Computed values

When a Sr substitutional on Zr (Sr$_\text{Zr}$) in monoclinic zirconia (No. 14) (charge -1, spin 1/2, about C1 symmetry, nucleus: Zr with 7 O at 1.98 to 2.34 Å, 2.11 Å from the atom with the most spin) is calculated with PBEsol on HSE06 geometries (remark: this charge is never the stable one; the isotropic part lacks core polarization), the ⁹¹Zr anisotropic hyperfine coupling constant b (A∥ = a + 2b) is -1.35 MHz.
We ran DD-PBE0 on HSE06 geometries on Sc on Hf's site next to a vacancy of O in HfZrO4 (Pc) (polar orthorhombic phase, Hf and Zr in alternate (001) planes, charge 0, spin 1/2, on the O site with 2 Hf and 1 Zr at a mean 2.11 Å, about C1 symmetry, nucleus: Zr with 7 O at 2.04 to 2.28 Å, 3.54 Å from the atom with the most spin) (remark: the isotropic part lacks core polarization) and found that its ⁹¹Zr anisotropic hyperfine coupling constant b (A∥ = a + 2b) is -0.56 MHz.